According to DFT (r2SCAN), an ordered alloy with Y on 1 of 6 Al sites in AlN [P63mc] (wurtzite structure, neutral Al5YN6 cell of symmetry P31m, in tension along [0001], other stresses relaxed) has a shortest Al-N distance (among the unstrained crystal's neighbours, at the highest stress) of 1.87 Å, a longest Al-N distance (among the unstrained crystal's neighbours, at the highest stress) of 2.26 Å, a shortest Y-N distance (among the unstrained crystal's neighbours, at the highest stress) of 2.23 Å and a longest Y-N distance (among the unstrained crystal's neighbours, at the highest stress) of 2.44 Å.